Computed values

| Crystal | Space group | System | Functional | Typical nearest-neighbor distance d(Pd–Pd) [Å] | Typical separation of Pd from its nearest W neighbour [Å] | Typical nearest-neighbor distance d(W–W) [Å] |
|---|---|---|---|---|---|---|
| W | Im-3m | randomly placed Pd atoms on W sites, 12.0 per 100 lattice sites | GGA-PBEsol | 3.00 | 2.70 | 2.67 |